P$_{14}$Se$_6$ (space group P1) / r2SCAN+D4 / theoretical smallest direct gap: 1.77 eV